pristine Ru(0001), RuO4 adsorbed on a full inhibitor layer of benzenethiol (bound by PhSH → C6H5* + S* + ½ H2; 1.9 per nm²), 1.57 nm² slab cell, gas phase at 10 Pa; transition-state theory on rev-vdW-DF2//r2SCAN+rVV10 (remark: not checked against measurements; the inhibitors move aside, over an unknown barrier; with estimated vibrations); log10 θ_eq of the intact molecule at 250 °C, neglecting reactions 0.0
amorphous SiO2 with 4.1 OH per nm², Mo(CO)6 adsorbed on a full inhibitor layer of 1,2,4-triazole (bound by triazole + OH* → C2H2N3* + H2O; 3.4 per nm²), 1.45 nm² cell, gas at 10 Pa; transition-state theory on rev-vdW-DF2//r2SCAN+rVV10 (remark: not checked against measurements; one patch of a glass that a learned potential made; the slab has a lower form; with estimated vibrations); log10 θ_eq of the intact molecule at 250 °C, neglecting reactions -8.6
pristine W(110), MoOCl4 adsorbed on a full inhibitor layer of acetylacetone (enol) (bound by Hacac → C5H7O2* + ½ H2; 2.7 per nm²), 1.48 nm² slab cell, gas phase at 10 Pa; transition-state theory on r2SCAN+rVV10 (remark: not checked against measurements; each molecule is taken to wait as the bound ion; the adsorbed precursor is ionized, so this holds only at about one per cell; with estimated vibrations); log10 θ_eq of the intact molecule at 400 °C, neglecting reactions -0.3
amorphous Si3N4 film surface with NH2 and NH site densities of 4.3 and 4.3 nm⁻², respectively, dicarbonyl(methylcyclopentadienyl)(nitrosyl)molybdenum adsorbed on a full inhibitor layer of acetic acid (bound by AcOH + NH2* → C2H3O2* + NH3; 4.3 per nm²), less one molecule per cell,, 1.16 nm² slab cell, gas phase at 10 Pa; transition-state theory on optB88-vdW//r2SCAN+rVV10 (remark: not checked against measurements; one patch of a glass that a learned potential made; the slab has a lower form; with estimated vibrations); log10 θ_eq of the intact molecule at 250 °C, neglecting reactions -5.3